First-principles data

silver titanium arsenide AgTi2As3 (P-4m2, No. 115) / HSE06 / frequency of the lowest Γ-point optical mode (negative values denote imaginary frequencies): 59.29 cm-1
calcium magnesium selenide CaMgSe2 (R-3m, No. 166) / SevenNet-l3i5 (machine-learned potential) (remark: without LO-TO splitting) / highest phonon wavenumber at q = 0 (without LO–TO splitting): 263 cm-1
ordered Zn0.2Hg0.8S0.2Se0.2Te0.6 (Cm, No. 8) / HSE06 / calculated energy gap: 0.00 eV
niobium gold carbide Nb2AuC (P63/mmc, No. 194) / LDA / volume: 14.3 Å^3/atom
calcium magnesium rhodium nitride CaMg3Rh4N4 (I-42m, No. 121) / PBEsol / volume: 13.7 Å^3/atom
Ag2HgGeTe4 (I-4, No. 82), (001) in-plane biaxial strain of -0.75% / B1WC / calculated lowest direct band-gap energy E_dir: 0.500 eV
TiIr intermetallic (Cmmm, No. 65) / MACE-MPA-0 (machine-learned potential) / bulk modulus K: 218 GPa
nickel antimonide Ni3Sb (I4/mmm, No. 139) / PBEsol+DMFT / max. long-lived d moment (PM state): 0.093 μB / highest instantaneous on-site magnetic moment of the d electrons: 0.966 μB / mass enhancement m*/m: 1.475
GaBP2 (P3m1, No. 156) / PBEsol / polycrystalline shear modulus in the Voigt-Reuss-Hill approximation: 72.04 GPa / isotropic Young's modulus in the Voigt–Reuss–Hill (VRH) scheme: 177.4 GPa / elastic stiffness coefficient c11: 196.0 GPa / elastic stiffness coefficient c12: 66.41 GPa / elastic stiffness coefficient c13: 41.92 GPa / elastic stiffness coefficient c33: 307.1 GPa
HfTiZn2 (Fm-3m) / vdW-DF3-opt1 (remark: without LO-TO splitting) / highest phonon wavenumber at q = 0 (without LO–TO splitting): 221 cm-1
HgCd2TeSe2 (Cm, No. 8) / HSE06 / volume: 31.2 Å^3/atom
ordered Sn2.5Ge0.5C2 (Cm, No. 8) / PBEsol (remark: without LO-TO splitting) / highest phonon wavenumber at q = 0 (without LO–TO splitting): 598 cm-1